Simulation summary

gaseous tetramethoxozirconium (Zr(OMe)4), C atom (bonded to 3 H and O; one of 4 alike), free gas-phase molecule by RPBE ΔSCF on r2SCAN+rVV10 geometries (remark: its lab check passed, but lacked some of these elements) => C 1s photoelectron peak position on a vacuum-referenced binding-energy scale calibrated with one experimental line 291.80 eV, C 1s binding energy shift relative to C bonded to 4 H in gas-phase CH4 0.96 eV
amorphous SiO2 bearing 4.1 OH groups per square nanometer, C atom (in C2H7NSi; bonded to 3 H and N; one of 2 alike) of the adsorbed product of the step O-H* + O-SiH(NMe2)2* → (O)2SiH(NMe2)* + HNMe2 (earlier: SiH(NMe2)3 binds at O-H and loses NMe2 as HNMe2), at a coverage of 0.69/nm² by PBEsol ΔSCF on r2SCAN+rVV10 geometries (remark: its lab check passed, but had no case like this; one small patch, and a learned potential made the glass; the surface is metastable, as it has a lower form; the product may have lower forms) => C 1s core-level binding energy (CLBE, from the surface's pre-adsorption vacuum level, aligned to one measured peak) 291.38 eV
Ru(0001) with a quarter monolayer of atomic oxygen adsorbed at hcp hollows in a (2×2) arrangement, C atom (bonded to 3 H and Hf, and to Ru of the surface) of intact adsorbed HfCp2Me2, at a coverage of 0.99/nm² by PBEsol ΔSCF on r2SCAN+rVV10 geometries (remark: its lab check passed, but had no case like this; at best metastable, as a reacted form is lower) => Fermi-referenced C 1s XPS binding energy calibrated to a single measured peak 284.04 eV
bare Mo(110), C atom (in C8H13Pt; bonded to H, 2 C and Pt, and to Mo of the surface) of the adsorbed product of the step Pt(MeCp)Me3 → Pt(MeCp)Me2* + Me*, coverage 0.89 per nm² by RPBE ΔSCF on r2SCAN+rVV10 geometries (remark: its lab check passed, but had no case like this; the product may have lower forms) => Fermi-referenced C 1s XPS binding energy calibrated to a single measured peak 284.38 eV
bare Pnma-NiSi(010) (shortest cell edge along b), C atom (bonded to 2 H and 2 C) of intact adsorbed EtCOOH, at a coverage of 0.89/nm² by r2SCAN ΔSCF on r2SCAN+rVV10 geometries (remark: its lab check passed, but had no case like this; the thin slab distorts; the surface is metastable, as it has a lower form; at best metastable, as a reacted form is lower; a bond of the surface opens) => Fermi-referenced C 1s XPS binding energy calibrated to a single measured peak 284.72 eV
bare Rh(111), C atom (in C5O5W; bonded to O and W; one of 2 alike) of the adsorbed product of the step W(CO)5* → W(CO)4* + CO* (earlier: W(CO)6 dissociates at its bond to CO), coverage 1.01 per nm² by r2SCAN ΔSCF on r2SCAN+rVV10 geometries (remark: its lab check passed, but had no case like this; the product may have lower forms) => Fermi-referenced C 1s XPS binding energy calibrated to a single measured peak 285.53 eV
bare TiN (100) substrate, C atom (bonded to 3 H and Al) of intact adsorbed AlMe2Cl, at a coverage of 0.86/nm² by r2SCAN ΔSCF on r2SCAN+rVV10 geometries (remark: its lab check passed, but had no case like this) => Fermi-referenced C 1s XPS binding energy calibrated to a single measured peak 284.48 eV
gaseous trimethyl(methylcyclopentadienyl)platinum (Pt(MeCp)Me3), C atom (bonded to H, 2 C and Pt; C-C 1.41 to 1.43 Å, C-Pt 2.33 Å; one of 2 alike), isolated molecule by HSE06 ΔSCF on r2SCAN+rVV10 geometries (remark: its lab check passed, but lacked some of these elements) => C 1s photoelectron peak position on a vacuum-referenced binding-energy scale calibrated with one experimental line 290.29 eV, C 1s binding energy shift relative to C bonded to 4 H in gas-phase CH4 -0.55 eV
pristine monoclinic HfO2(-111), C atom (bonded to 3 H and C; 2.3 Å above the adsorbate-free surface's top heavy atom) of intact adsorbed AlEt3, at a coverage of 0.76/nm² by HSE06 ΔSCF on r2SCAN+rVV10 geometries (remark: its lab check passed, but had no case like this) => C 1s core-level binding energy (CLBE, from the surface's pre-adsorption vacuum level, aligned to one measured peak) 289.32 eV
gaseous diisopropylzinc (Zn(iPr)2), C atom (bonded to H, 2 C and Zn; one of 2 alike), isolated molecule by PBEsol ΔSCF on r2SCAN+rVV10 geometries (remark: its lab check passed, but lacked some of these elements) => C 1s photoelectron peak position on a vacuum-referenced binding-energy scale calibrated with one experimental line 289.62 eV, C 1s binding energy shift relative to C bonded to 4 H in gas-phase CH4 -1.22 eV
β-Si3N4(0001) (6.0 NH2/nm², 6.0 NH/nm²), C atom (in C4H12NSi; bonded to 2 H, N and C; one of 2 alike) of the adsorbed product of the step N-H* + SiH2(NEt2)2 → N-SiH2(NEt2)* + HNEt2, at a coverage of 0.67/nm² by r2SCAN ΔSCF on r2SCAN+rVV10 geometries (remark: its lab check passed, but had no case like this; the product may have lower forms) => C 1s core-level binding energy (CLBE, from the surface's pre-adsorption vacuum level, aligned to one measured peak) 289.96 eV
gaseous dichlorobis(cyclopentadienyl)zirconium (ZrCp2Cl2), C atom (bonded to H, 2 C and Zr; one of 10 alike), free gas-phase molecule by r2SCAN ΔSCF on r2SCAN+rVV10 geometries (remark: its lab check passed, but lacked some of these elements) => C 1s photoelectron peak position on a vacuum-referenced binding-energy scale calibrated with one experimental line 290.52 eV, C 1s binding energy shift relative to C bonded to 4 H in gas-phase CH4 -0.32 eV, initial-state component of the C 1s binding energy shift with respect to C coordinated by 4 H atoms in gaseous CH4 1.35 eV, final-state contribution to the C 1s core-level shift relative to C bonded to 4 H in gas-phase CH4 -1.67 eV
unpassivated germanium (100) in the p(2×2) tilted-dimer structure, C atom (in C2H5Zn; bonded to 2 H, C and Zn) of reacted ZnEt2 (split into C2H5Zn (on Ge) and C2H5 (on Ge)), at a coverage of 0.78/nm² by r2SCAN ΔSCF on r2SCAN+rVV10 geometries (remark: its lab check passed, but had no case like this; other products may be lower) => C 1s core-level binding energy (CLBE, from the surface's pre-adsorption vacuum level, aligned to one measured peak) 288.30 eV
hydroxylated α-Al2O3(0001), with 15.3 bridging OH per nm², C atom (bonded to 3 H and Al; one of 2 alike) of intact adsorbed AlMe2Cl, coverage 0.73 per nm² by r2SCAN ΔSCF on r2SCAN+rVV10 geometries (remark: its lab check passed, but had no case like this) => C 1s core-level binding energy (CLBE, from the surface's pre-adsorption vacuum level, aligned to one measured peak) 287.38 eV
bare RuAl(110), C atom (in C2H6Si; bonded to 3 H and Si; one of 2 alike) of reacted SiHMe3 (split into C2H6Si (on Ru), H (on Ru) and CH3 (on Ru)), coverage 1.00 per nm² by r2SCAN ΔSCF on r2SCAN+rVV10 geometries (remark: its lab check passed, but had no case like this; other products may be lower) => Fermi-referenced C 1s XPS binding energy calibrated to a single measured peak 283.51 eV
(2×1)-reconstructed Si(100) surface with one Si–NH2 and one Si–H per dimer, all Si–NH2 on the same side of the row, C atom (in C5H8O2; bonded to 2 C and O) of reacted acetylacetone (enol) (inserted into a surface Si-Si bond), at a coverage of 0.85/nm² by PBEsol ΔSCF on r2SCAN+rVV10 geometries (remark: other products may be lower) => C 1s core-level binding energy (CLBE, from the surface's pre-adsorption vacuum level, aligned to one measured peak) 290.33 eV
pristine monoclinic ZrO2(-111), C atom (bonded to 3 H and C) of intact adsorbed EtSH, at a coverage of 0.75/nm² by r2SCAN ΔSCF on r2SCAN+rVV10 geometries (remark: its lab check passed, but had no case like this) => C 1s core-level binding energy (CLBE, from the surface's pre-adsorption vacuum level, aligned to one measured peak) 290.16 eV
gaseous (diethylamino)trimethylsilane (SiMe3(NEt2)), C atom (bonded to 3 H and C; one of 2 alike), free gas-phase molecule by HSE06 ΔSCF on r2SCAN+rVV10 geometries => C 1s photoelectron peak position on a vacuum-referenced binding-energy scale calibrated with one experimental line 290.22 eV, C 1s binding energy shift relative to C bonded to 4 H in gas-phase CH4 -0.62 eV
gaseous tetrakis(diethylamido)hafnium (Hf(NEt2)4), C atom (bonded to 2 H, N and C; one of 8 alike), free gas-phase molecule by RPBE ΔSCF on r2SCAN+rVV10 geometries (remark: its lab check passed, but lacked some of these elements) => C 1s photoelectron peak position on a vacuum-referenced binding-energy scale calibrated with one experimental line 290.51 eV, C 1s binding energy shift relative to C bonded to 4 H in gas-phase CH4 -0.33 eV
adsorbate-free CoSi2(111) cut to expose an intact Si-Co-Si sandwich layer, C atom (in C2H5; bonded to 2 H and C, and to Si of the surface) of reacted ZnEt2 (split into C2H5Zn (on Co and Si) and C2H5 (on Si)), at a coverage of 0.91/nm² by RPBE ΔSCF on r2SCAN+rVV10 geometries (remark: its lab check passed, but had no case like this; other products may be lower) => Fermi-referenced C 1s XPS binding energy calibrated to a single measured peak 283.35 eV
pristine cobalt (0001) substrate, C atom (in C6H15NSi; bonded to H, N and 2 C; one of 2 alike) of reacted SiH3(NiPr2) (split into C6H15NSi (on Co) and 2 × H (on Co)), at a coverage of 1.19/nm² by r2SCAN ΔSCF on r2SCAN+rVV10 geometries (remark: its lab check passed, but had no case like this; other products may be lower; the hole is probably overscreened in this small cell) => Fermi-referenced C 1s XPS binding energy calibrated to a single measured peak 285.98 eV
bare W(110), C atom (in C4H10AlO; bonded to H, O and 2 C) of reacted AlMe2(OiPr) (split into C4H10AlO (on W) and CH3 (on W)), coverage 0.88 per nm² by r2SCAN ΔSCF on r2SCAN+rVV10 geometries (remark: its lab check passed, but had no case like this; other products may be lower) => Fermi-referenced C 1s XPS binding energy calibrated to a single measured peak 286.60 eV
gaseous (1,5-cyclooctadiene)dimethylplatinum (PtMe2(cod)), C atom (bonded to 2 H and 2 C; one of 4 alike), free gas-phase molecule by HSE06 ΔSCF on r2SCAN+rVV10 geometries (remark: its lab check passed, but lacked some of these elements) => C 1s photoelectron peak position on a vacuum-referenced binding-energy scale calibrated with one experimental line 290.71 eV, C 1s binding energy shift relative to C bonded to 4 H in gas-phase CH4 -0.14 eV